Calculated properties

Within HSE06-D3(BJ)//r2SCAN+rVV10, the etch step F(g) → F (on its neighbour Ge), with none of the surface's bonds parted (the first reaction of F• near the Ge-Ge back bond of (*Ge)2GeBr2; once the site has reacted with 1 Br2) on Br-terminated Ge(100)-(2×1), one Br per dimer atom (simulation cell with a 1.28 nm² cross-section parallel to the surface) (remark: this method missed its lab check on barriers; a barrierless path may exist; another bond may react more easily; includes the strain of a crowded layer; its electronic state is in doubt; one ligand starts as a bridge to another atom; semilocal DFT tends to lower or remove radicals' barriers; the etchant has already bound at the start; the saddle may be that of another motion) is found to have an activation energy from the initial state of 0.33 eV and a transition-state energy relative to the separated reactants of -2.07 eV.

The etch step (*Ge)GeF3 + HF(g) → *GeH + GeF4(g) (HF breaking the last Ge-Ge back bond; once the site has reacted with 2 F2) on Si0.5Ge0.5(100)-(2×1), with one F on each dimer atom (1.22 nm² cell) was studied in ωB97M-V//r2SCAN+rVV10 (remark: r2SCAN+rVV10 missed its lab check on barriers; one random arrangement of the alloy), where its E(TS) − E(adsorbed state) equals 2.22 eV, its transition-state energy relative to the separated reactants equals 1.78 eV and its reverse barrier from the adsorbed products equals 1.86 eV.

The reaction O-GaCl2* + Sb(SiMe3)3 → O-GaCl(Sb(SiMe3)2)* + SiMe3Cl (ligand swap with a co-reactant; following O-H* + GaCl3 → O-GaCl2* + HCl; the grafted Ga is bonded to one O and one OH of the surface) on SiO2(101) surface (α-cristobalite) bearing 4.9 OH/nm² as single silanols (cell cross-section 1.63 nm² parallel to the surface) was studied in RPBE//r2SCAN+rVV10 (remark: not checked against measurements), where its barrier height referenced to the adsorbed state equals 1.39 eV, its transition-state energy relative to the separated reactants equals 1.14 eV and its reverse barrier from the adsorbed products equals 0.93 eV.

The reaction N-Ti(NH2)2(NMe2)* + NH3 → N-Ti(NH2)3* + HNMe2 (co-reactant's ligand exchange; following N-H* + Ti(NMe2)4 → N-Ti(NMe2)3* + HNMe2 and then N-Ti(NMe2)3* + NH3 → N-Ti(NH2)(NMe2)2* + HNMe2 and then N-Ti(NH2)(NMe2)2* + NH3 → N-Ti(NH2)2(NMe2)* + HNMe2; the grafted Ti is bonded to one NH of the surface) on NH2/NH-terminated β-Si3N4(0001) (6.0 and 6.0 nm⁻², respectively) (calculated in a cell of 1.50 square nanometers) was studied in HSE06-D3(BJ)//r2SCAN+rVV10 (remark: r2SCAN+rVV10 missed its lab check on barriers), where its E_act (adsorbed reactants → TS) equals 1.00 eV, its transition-state energy relative to the separated reactants equals 0.55 eV, its reverse barrier from the adsorbed products equals 0.34 eV and its overall barrier for reaction and desorption, taken as the largest uphill energy difference from any earlier to any later state equals 1.00 eV.

The reaction O-H* + Zr(NEt2)4 → O-Zr(NEt2)3* + HNEt2 (first ligand exchange) on hydroxylated monoclinic ZrO2(-111), with 4.5 bridging OH per nm² (1.33 nm² cell) was studied in HSE06-D3(BJ)//r2SCAN+rVV10 (remark: r2SCAN+rVV10 missed its lab check on barriers; a barrierless path may exist), where its E_act (adsorbed reactants → TS) equals 0.20 eV, its transition-state energy relative to the separated reactants equals -2.19 eV and its reverse barrier from the adsorbed products equals 0.86 eV.

The reaction P(SiH3)3(g) + Cl* → P(SiH3)2* + SiH3Cl(g) (exchange with a surface group; the two bonds swap partners) at a surface Si atom on Cl-covered Si(001)-2×1 (2.36 nm² cell) was studied in HSE06-D3(BJ)//r2SCAN+rVV10 (remark: not checked against measurements), where its E_act (adsorbed reactants → TS) equals 1.16 eV, its transition-state energy relative to the separated reactants equals 0.73 eV and its reverse barrier from the adsorbed products equals 0.69 eV.

Within HSE06-D3(BJ)//r2SCAN+rVV10, the etch step *AlCl2 + HCl(g) → *AlCl2-Cl + H (on 1 O) (HCl splitting its H-Cl bond; once the site has reacted with 2 HCl) on amorphous Al2O3 (bare surface) (at a site with one Al that starts bonded to O at 1.84, O at 1.87, O at 1.90, Cl at 2.12 and Cl at 2.39 Å, 1.11 nm² cell) (remark: not checked against measurements; a barrierless path may exist; a higher saddle may lie on the way; a lower path may exist; one patch of a glass that a learned potential made) is found to have an E_act (adsorbed reactants → TS) of 0.62 eV, a transition-state energy relative to the separated reactants of -0.10 eV and a backward activation energy E_a,b of 0.64 eV.